DFT results

Calculations on As as a dilute alloying solute in rutile ruthenium(IV) oxide with DFT-r2SCAN (remark: it replaces Ru) yield a dissolution energy at saturation of -0.11 eV and a solute-induced volume change of -2.9 Å³ per solute atom.
Calculations on As as a dilute alloying solute in hexagonal Pd2Ge (P-62m) with DFT-r2SCAN (remark: it replaces Ge) yield a dissolution energy at saturation of -0.12 eV and a solute-induced volume change of 1.0 Å³ per solute atom.
With DFT-r2SCAN, we obtain for In as a dilute alloying solute in orthorhombic dimolybdenum carbide (remark: it replaces Mo) a dissolution energy at saturation of 2.56 eV and a solute-induced volume change of 4.7 Å³ per solute atom.
With DFT-r2SCAN, we obtain for Cu as a dilute alloying solute in TaW7 intermetallic (Im-3m) (remark: it replaces W) a dissolution energy at saturation of 1.88 eV and a solute-induced volume change of -2.8 Å³ per solute atom.
With DFT-r2SCAN, we obtain for a dilute S solute in antiperovskite Mn3SnN (Pm-3m) (remark: it replaces N) a dissolution energy at saturation of 1.68 eV and a solute-induced volume change of 21.2 Å³ per solute atom.
With DFT-r2SCAN, we obtain for dilute substitutional boron on the silicon site (BSi) in Ni3PdSi4 (nickel palladium silicide) (P2_1/m) a dissolution energy at saturation of 1.24 eV and a solute-induced volume change of -6.9 Å³ per solute atom.
Calculations on P as a dilute alloying solute in NbSiAs (P4/nmm) with DFT-r2SCAN (remark: it replaces As) yield a dissolution energy at saturation of 0.12 eV and a solute-induced volume change of -3.1 Å³ per solute atom.
Calculations on a dilute Sb solute in L12 CrPt3 (Pm-3m) with DFT-r2SCAN (remark: it replaces Cr) yield a dissolution energy at saturation of 0.52 eV and a solute-induced volume change of 7.5 Å³ per solute atom.